Within ωB97M-V//ωB97X-D3(BJ), gaseous Co(OMe) (name: methoxocobalt) is found to have a Co-centred 4s character of the orbital holding the additional electron in the structurally relaxed anion of 70 %, an O-centred 2p character of the orbital holding the additional electron in the structurally relaxed anion of 7 %, a contribution from outside the free atoms' occupied shells to the extra electron's orbital in the optimised anion of 18 % and a r.m.s. radius of the attached electron's orbital in the geometry-optimised anion of 2.1 angstrom.